clean (111) facet of Cu, RuO4 adsorbed on a full inhibitor layer of 2,2,6,6-tetramethyl-3,5-heptanedione (enol) (bound by Hthd → C11H19O2* + ½ H2; 1.3 per nm²), less one molecule per cell,, 1.48 nm² cell by transition-state theory on optB88-vdW//r²SCAN+rVV10 (remark: not checked against measurements; a better pose may have been missed; the inhibitors move aside, over an unknown barrier; with estimated vibrations) -> Arrhenius desorption activation energy of the intact molecule at 250 °C 3.06 eV, base-10 logarithm of the rate constant for desorption of the intact molecule in s⁻¹ at 150 °C -19.4, base-10 logarithm of the rate constant for desorption of the intact molecule in s⁻¹ at 250 °C -12.5, base-10 logarithm of the rate constant for desorption of the intact molecule in s⁻¹ at 350 °C -7.7
amorphous oxide with a metal composition of In:Ga:Zn = 2:1:1, O atom (bonded to 2 In, 1 Ga and 1 Zn; to 1 In, 1 Ga and 1 Zn without the defect; 3.57 Å from the defect) at an O vacancy holding one H (charge -1; as H on metal; the missing O was bonded to 2 In and 2 Zn; nearest metals Zn at 1.5 Å, Zn at 2.1 Å, In at 2.5 Å, In at 2.5 Å and In at 2.9 Å) by LAK on r²SCAN geometries (remark: such values missed their lab check; a learned potential made the glass; it may ionize in a larger cell; metals trap two of the electrons, and in HSE06 such forms are almost never as stable as charge +1; includes a lasting rearrangement of the glass) -> C_Q(¹⁷O) -2.92 MHz
gas-phase dissociative electron attachment e⁻ + GeH2(NMe2) → GeH2⁻ + NMe2 by ωB97M-V//ωB97X-D3(BJ) (remark: not checked against measurements) -> thermochemical threshold Eth(0 K) 1.00 eV
non-polar orthorhombic (Pbcn) HfO2 with Gd on 3.12% of the cation sites, Sc on 3.12% of the cation sites and compensating vacancies on 1.56% of the O sites, stress-free, one quasi-random Hf30GdScO63 cell by r²SCAN+rVV10 -> effective CN of O 2.9, mean bond length around O 2.083 Å
F–Ga pair (neutral atoms, isolated), lowest electronic state found, relative to the separate atoms by scalar-relativistic CCSD(T) (remark: not checked against measurements) -> interaction energy ΔE_int at 0.15 Å 9413.5 eV, interaction energy ΔE_int at 0.2 Å 5361.8 eV, interaction energy ΔE_int at 0.25 Å 3397.2 eV, interaction energy ΔE_int at 0.3 Å 2281.0 eV, interaction energy ΔE_int at 0.35 Å 1534.7 eV, interaction energy ΔE_int at 0.4 Å 1057.8 eV
gaseous TiF4(NCMe), name: (acetonitrile)tetrafluorotitanium by B2GP-PLYP-D3(BJ)//ωB97X-D3(BJ) (remark: not checked against measurements) -> ionization energy without geometry relaxation 13.61 eV, adiabatic ionisation energy to the rearranged cation 11.11 eV, electron affinity at the fixed neutral geometry -0.04 eV, adiabatic EA (anion relaxes to weakly associated fragments) 1.59 eV, VDE (fragmented anion, loosely held together) 3.08 eV
Mo cluster with 4 atoms on a free-standing MoS₂ single layer containing V_S at one in 16 top S sites, lowest heaped or upright form by r²SCAN+rVV10 -> minimum Mo–Mo distance within the cluster 2.16 Å, nearest-neighbor distance to a surface S atom 2.42 Å, Q_Bader of the cluster 1.30 e, total Hirshfeld spin moment of the cluster 0.2 μB, energy to detach the cluster from the support with its shape held frozen (positive if bound) 7.54 eV
gaseous SnMe(OH)2⁺, singlet, cation of: dihydroxo(methyl)tin by ωB97X-D3(BJ) -> d(Sn–C) 2.094 Å, Sn(center)–O(ligand) distance 1.899 Å, smallest C–Sn–O bond angle 121 deg, maximum C-Sn-O angle 132 deg, θ(O–Sn–O) 107 deg
gaseous SiF2(NiPr2), name: (diisopropylamido)difluorosilicon by ωB97M-V//ωB97X-D3(BJ) -> Si 3p AO contribution to the excess-electron MO (optimized anion) 39 %, Si 3s AO contribution to the excess-electron MO (optimized anion) 33 %, F 2p AO contribution to the excess-electron MO (optimized anion) 11 %, N 2p AO contribution to the excess-electron MO (optimized anion) 5 %, fraction of the excess-electron orbital not spanned by the occupied free-atom shells at the anion equilibrium geometry 4 %, RMS radius of the excess-electron orbital in the relaxed anion 1.8 Å
gas-phase abstraction Mo(PhEt)2 + OH → Mo(cyclo[C(CHCH3)CHCHCHCHCH])(PhEt) + H2O, PhEt: ethylbenzene by transition-state theory with Eckart tunneling on r²SCAN-D4//ωB97X-D3(BJ) (remark: not checked against measurements; in ωB97M-V at 300 °C it's limited by collisions, so only an upper bound; overstated, as the saddle lies below the reactants) -> log10 of the high-pressure-limit rate constant (cm³ molecule⁻¹ s⁻¹) at 100 °C -9.3, log10 of the high-pressure-limit rate constant (cm³ molecule⁻¹ s⁻¹) at 200 °C -9.2, log10 of the high-pressure-limit rate constant (cm³ molecule⁻¹ s⁻¹) at 300 °C -9.2, log10 of the high-pressure-limit rate constant (cm³ molecule⁻¹ s⁻¹) at 400 °C -9.1
GaP, germanium at the phosphorus position, charge -1 by r2SCAN -> onsite force constant Φii of the germanium atom along any direction 13.8 eV/Å²
gaseous Cd(OH)2, name: dihydroxocadmium by ωB97X-D3(BJ) -> Cd(center)–O(ligand) distance 1.959 Å, θ(O–Cd–O) 176 deg
θ-TaN in P-6m2 by r²SCAN + spin-orbit coupling (remark: not checked against measurements) -> aa component of the squared intraband plasma frequency, (ħω_p,aa)² 0.209 eV², ħ²ω_p² (Drude, E ∥ c) 0.197 eV²
atomic H adsorbed on dried amorphous SiO2, with strained, exposed Si and 1.4 free OH per nm², coverage 0.69 per nm² by RPBE-D3//r²SCAN+rVV10 (remark: the same calculation in r2SCAN+rVV10 missed its lab check; one small patch, and a learned potential made the glass; the surface is metastable, as it has a lower form; a bond of the surface opens) -> adsorption energy (negative if bound) -1.62 eV, adsorption energy relative to ½ H₂ 0.67 eV
La-doped wurtzite AlN with La on 16.7% of cation sites, filling adjacent (0001) planes one after another, stress-free, Al40La8N48 cell by LDA -> static dielectric constant perpendicular to c at fixed strain 12.79, static dielectric constant along c at fixed strain 13.09
CH3NH2 adsorbed on Ir(111) by RPBE//rev-vdW-DF2 (remark: the same calculation in rev-vdW-DF2 missed its lab check) -> adsorption energy E_ads (negative = bound) -0.75 eV, energy of formation from CH₄(g), NH₃(g) and H₂(g) 0.41 eV